DFT results

r2SCAN+rVV10 gives a Ti5Si4(001)/Mo3Ga(100) stack a work of separation of 4.86 J/m², a shortest distance across of 2.47 Å and a contact potential of 0.462 eV.

r2SCAN+rVV10 predicts that Pm-3m RbGeI3(100) on Fd-3m Ge(110), fit 3 has a work of separation of 0.728 J/m², a shortest distance across of 2.67 Å and an interface dipole of 0.876 eV.